{"formula": "InGaZnO4 (amorphous, quench rate = 270 K/ps)", "case": "In atom (neighbours O at 2.02, 2.07, 2.09, 2.25, 2.31 and 2.52 Å; nearest metal Ga at 3.00 Å; 4.8 Å from the defect) at an O vacancy holding one H (charge 0; as H on metal; the missing O was bonded to 1 In, 1 Ga and 2 Zn; nearest metals Ga at 1.9 Å, Zn at 2.4 Å, Zn at 2.5 Å, In at 2.9 Å and Ga at 3.4 Å)", "xc": "r2SCAN", "remark": "not checked against measurements; a learned potential made the glass; this method's Ga and In couplings were 30 to 70% too small in two measured radicals; the isotropic part lacks core polarization; this form is never the stable one in HSE06", "isotropic ¹¹⁵In hyperfine coupling [MHz]": -21.4, "principal ¹¹⁵In hyperfine value (smallest in size) [MHz]": -20.5, "principal ¹¹⁵In hyperfine value (middle in size) [MHz]": -21.7, "principal ¹¹⁵In hyperfine value (largest in size) [MHz]": -21.9}